calcite-type FeBO3 (R-3c), temperature: 300 by Boltzmann equation in PET-OMat, on a structure that the potential relaxed and DFT didn't (remark: without scattering by spins) → phononic thermal conductivity κph parallel to the crystallographic b axis at 300 K from the BTE with a machine learning potential (MLP) 15.89 W/(m·K), phonon thermal conductivity along the c axis at 300 K from the BTE with an ML potential 16.67 W/(m·K)
Mn3H2F8 (C2/m), temperature: 300 by Boltzmann equation in PET-OMat, on a structure that the potential relaxed and DFT didn't (remark: without scattering by spins) → phononic thermal conductivity κph parallel to the crystallographic b axis at 300 K from the BTE with a machine learning potential (MLP) 3.31 W/(m·K), phonon thermal conductivity along the c axis at 300 K from the BTE with an ML potential 1.47 W/(m·K)
rhombohedral Mg4NiO5 (magnesium nickel oxide) (R-3m), temperature: 300 by Boltzmann equation in PET-OMat, on a structure that the potential relaxed and DFT didn't (remark: without scattering by spins) → phononic thermal conductivity κph parallel to the crystallographic b axis at 300 K from the BTE with a machine learning potential (MLP) 22.71 W/(m·K), phonon thermal conductivity along the c axis at 300 K from the BTE with an ML potential 12.59 W/(m·K)
tetragonal RuBeSi (ruthenium beryllium silicide) (I4mm), temperature: 300, grain: 20 by Boltzmann equation in PET-MAD, on a structure that the potential relaxed and DFT didn't (remark: without scattering by electrons) → phononic thermal conductivity κph parallel to the crystallographic b axis at 300 K from the BTE with a machine learning potential (MLP) 15.89 W/(m·K), phonon thermal conductivity along the c axis at 300 K from the BTE with an ML potential 19.69 W/(m·K), mean LTC in 20 nm grains at 300 K from Boltzmann transport calculations using a machine-learned force field 7.24 W/(m·K)
rhombohedral MoBO3 (R-3c), temperature: 300, grain: 20 by Boltzmann equation in PET-OMat, on a structure that the potential relaxed and DFT didn't (remark: without scattering by spins) → phononic thermal conductivity κph parallel to the crystallographic b axis at 300 K from the BTE with a machine learning potential (MLP) 40.97 W/(m·K), phonon thermal conductivity along the c axis at 300 K from the BTE with an ML potential 37.91 W/(m·K), mean LTC in 20 nm grains at 300 K from Boltzmann transport calculations using a machine-learned force field 8.58 W/(m·K)
Ni2GeO4 (Pnma), temperature: 300 by Boltzmann equation in PET-OMat, on a structure that the potential relaxed and DFT didn't (remark: without scattering by spins) → phononic thermal conductivity κph parallel to the crystallographic b axis at 300 K from the BTE with a machine learning potential (MLP) 6.96 W/(m·K), phonon thermal conductivity along the c axis at 300 K from the BTE with an ML potential 9.08 W/(m·K)
Cs2Ni2(SeO4)3 (P213), temperature: 300 by Boltzmann equation in PET-OMat, on a structure that the potential relaxed and DFT didn't (remark: without scattering by spins) → phononic thermal conductivity κph parallel to the crystallographic b axis at 300 K from the BTE with a machine learning potential (MLP) 0.77 W/(m·K), phonon thermal conductivity along the c axis at 300 K from the BTE with an ML potential 0.77 W/(m·K)
rhombohedral LuVB2O6 (R-3), temperature: 300, grain: 50 by Boltzmann equation in PET-OMat, on a structure that the potential relaxed and DFT didn't (remark: without scattering by spins) → phononic thermal conductivity κph parallel to the crystallographic b axis at 300 K from the BTE with a machine learning potential (MLP) 8.78 W/(m·K), phonon thermal conductivity along the c axis at 300 K from the BTE with an ML potential 8.26 W/(m·K), mean LTC in 50 nm grains at 300 K from Boltzmann transport calculations using a machine-learned force field 4.57 W/(m·K)